Calculated properties

[DFT-LDA] Sc2SiZn (No. 123), under an applied pressure of 1.5 GPa: density of states N(E) averaged over approximately E_F ± 0.2 eV = 0.634 states/eV per atom, mean Fermi velocity ⟨v_F⟩ = 2.891 10⁵ m/s
[DFT (PBE)] BiLi6O6Rb (No. 166): static relative permittivity = 10